Simulation summary

V₃Co₂₀B₆ in No. 225 by DFT-r2SCAN -> largest phonon frequency in the Brillouin zone 594 cm^-1, average phonon frequency 288 cm^-1, Debye characteristic temperature from the first moment of the phonon spectrum 553 K, largest gap in the phonon spectrum 129 cm^-1, ZPE 53.6 meV/atom, specific heat at constant volume at 298 K 0.434 J/(g K)
Y2GeO4(CO3) in P-1, at 300 K by DFT-r2SCAN -> median mean free path (MFP) of heat-conducting phonons 20 nm, κ-weighted median phonon speed 3.2 km s⁻¹, median heat-carrier lifetime 6.2 ps
SrZnOSe in No. 186 by DFT-r2SCAN (remark: signs depend on the cell's orientation) -> frequency-doubling coefficient d33 -5.35 pm/V, frequency-doubling coefficient d31 -0.84 pm/V
Ag₃CrO₄F in No. 215, free carriers (electrons) by r²SCAN + spin-orbit coupling (remark: The undoped crystal's own electrons and holes change the coefficient by 10 μV/K or more up to 10¹⁸ per cm³ at 900 K, and the second set's often at heavier doping and lower temperature too. Those values hang on the gap, and on giving electrons and holes the same relaxation time. r2SCAN usually makes a gap too narrow. HSE06 gives these bands a gap of 2.45 eV) -> thermoelectric power at 900 K and a carrier density of 1e+18 cm⁻³ -790 μV/K, thermoelectric power at 900 K and a carrier density of 1e+19 cm⁻³ -640 μV/K, thermoelectric power at 900 K and a carrier density of 1e+20 cm⁻³ -443 μV/K, thermoelectric power at 900 K and a carrier density of 1e+21 cm⁻³ -250 μV/K
HgVO₃ in No. 2 by r²SCAN+rVV10 (remark: without LO-TO splitting) -> highest phonon wavenumber at q = 0 (without LO–TO splitting) 995 cm^-1
Na2MnGe2Se6 in I4/mcm by r²SCAN+rVV10 -> r.m.s. amplitude of thermal vibration of Na along the c-axis at T = 298 K 0.349 Å, r.m.s. amplitude of thermal vibration of Na transverse to the c-axis at T = 298 K 0.179 Å, r.m.s. amplitude of thermal vibration of Mn along the c-axis at T = 298 K 0.105 Å, r.m.s. amplitude of thermal vibration of Mn transverse to the c-axis at T = 298 K 0.168 Å, r.m.s. amplitude of thermal vibration of Ge along the c-axis at T = 298 K 0.104 Å, r.m.s. amplitude of thermal vibration of Ge transverse to the c-axis at T = 298 K 0.135 Å
barium tellurite (BaTeO₃) in No. 11, p-type conduction by HSE06 + spin-orbit coupling -> thermoelectric power at 600 K and a carrier density of 1e+18 cm⁻³ 751 μV/K, thermoelectric power at 600 K and a carrier density of 1e+19 cm⁻³ 553 μV/K, thermoelectric power at 600 K and a carrier density of 1e+20 cm⁻³ 354 μV/K, thermoelectric power at 600 K and a carrier density of 1e+21 cm⁻³ 154 μV/K
Sr₂Hf₇O₁₆ in No. 148, free carriers (electrons) by r²SCAN + spin-orbit coupling -> thermoelectric power at 900 K and a carrier density of 1e+18 cm⁻³ -788 μV/K, thermoelectric power at 900 K and a carrier density of 1e+19 cm⁻³ -590 μV/K, thermoelectric power at 900 K and a carrier density of 1e+20 cm⁻³ -392 μV/K, thermoelectric power at 900 K and a carrier density of 1e+21 cm⁻³ -196 μV/K
zinc aluminum telluride (ZnAl₂Te₄) in No. 111 by r²SCAN+rVV10 and r²SCAN -> piezoelectric stress coefficient e33 maximized over crystal orientation 0.08 C/m², largest longitudinal piezoelectric charge coefficient 1.2 pC/N, largest shear piezoelectric strain coefficient 2.2 pC/N, magnitude of the hydrostatic piezoelectric coefficient dh 0.0 pC/N, maximum longitudinal piezoelectric voltage coefficient 14.1 mV m/N, highest thickness coupling coefficient k_t² 0.1 %
Sr2CoRhO6 in C2/m, at 300 K by r²SCAN+U -> phonon frequency below which 50% of the heat is carried for a grain size of 100 nm 101 cm^-1, phonon frequency below which 90% of the heat is carried for a grain size of 100 nm 335 cm^-1
HfSnO4 in I41md, holes by HSE06 + spin-orbit coupling -> maximum PF/τ at 300 K 5.3 ×10¹⁰ W/(m K² s), maximum PF/τ at 600 K 14 ×10¹⁰ W/(m K² s), maximum PF/τ at 900 K 24 ×10¹⁰ W/(m K² s)
CaNi3(CO3)4 in R32, at 300 K by r²SCAN+U -> 50% thermal conductivity accumulation frequency 93 cm^-1, 90% thermal conductivity accumulation frequency 208 cm^-1
BaSrAuAs in No. 216 by r²SCAN+rVV10 (remark: without LO-TO splitting) -> highest phonon wavenumber at q = 0 (without LO–TO splitting) 115 cm^-1
Y3MoO6 in R-3 by r²SCAN+U and HSE06 -> ε(0) 11.2
HgZnS₂ in No. 26, at 300 K by DFT-r2SCAN -> κL,a 2.7 W m⁻¹ K⁻¹, lattice thermal conductivity κl in the b direction 1.0 W m⁻¹ K⁻¹, LTC along the c-axis 1.5 W m⁻¹ K⁻¹
Na₂MnCr₂Se₆ in No. 12 by DFT-r2SCAN -> vibrational contribution to the free energy at 50 K 30 meV/atom, vibrational contribution to the free energy at 100 K 26 meV/atom, vibrational contribution to the free energy at 200 K 7 meV/atom, vibrational contribution to the free energy at 298 K -22 meV/atom, vibrational contribution to the free energy at 600 K -157 meV/atom, vibrational contribution to the free energy at 1000 K -395 meV/atom